alpha-alumina, Si_Al-H_i, charge -1, spin 1/2, about C3 symmetry, nucleus: H with 1 Si at 1.41 Å and 1 Al at 1.77 Å, part of the defect, 1.41 Å from the atom with the most spin; PBEsol on HSE06 geometries; A_iso(¹H) 18.1 MHz; T(¹H) (A∥ = A_iso + 2T) 4.45 MHz; N↑ − N↓ in the atom's Voronoi cell 0.009 electrons
monoclinic zirconia, V_O-H_i, charge -2, spin 1/2, on the O site with 4 Zr at a mean 2.21 Å, about C1 symmetry, nucleus: H with 2 Zr at 1.98 to 2.07 Å and 1 O at 2.27 Å, part of the defect, 3.49 Å from the atom with the most spin; PBEsol on HSE06 geometries; A_iso(¹H) 0.29 MHz; T(¹H) (A∥ = A_iso + 2T) 1.54 MHz; N↑ − N↓ in the atom's Voronoi cell 0.016 electrons
β-silicon nitride in P63/m, Si_N-H_i, charge +1, spin 1/2, on the N site with 3 Si at a mean 1.74 Å, about Cs symmetry, nucleus: H with 1 Si at 1.47 Å, part of the defect, 1.47 Å from the atom with the most spin; DD-PBE0 on HSE06 geometries (remark: this charge is never the stable one); A_iso(¹H) -14.8 MHz; T(¹H) (A∥ = A_iso + 2T) 3.78 MHz; N↑ − N↓ in the atom's Voronoi cell 0.002 electrons
monoclinic HfO2 in P21/c, interstitial H next to interstitial O, charge 0, spin 1/2, about C1 symmetry, nucleus: H with 1 O at 0.97 Å and 1 Hf at 2.52 Å, part of the defect, 2.28 Å from the atom with the most spin; PBEsol on HSE06 geometries (remark: this charge is never the stable one); A_iso(¹H) -16.4 MHz; T(¹H) (A∥ = A_iso + 2T) 13.8 MHz; N↑ − N↓ in the atom's Voronoi cell 0.006 electrons
quartz (silica) in P3221, Ge_Si-H_i, charge 0, spin 1/2, about C1 symmetry, nucleus: H with 1 O at 0.97 Å, part of the defect, 2.79 Å from the atom with the most spin; DD-PBE0 on HSE06 geometries (remark: this charge is never the stable one); A_iso(¹H) 0.05 MHz; T(¹H) (A∥ = A_iso + 2T) 1.66 MHz; N↑ − N↓ in the atom's Voronoi cell 0.002 electrons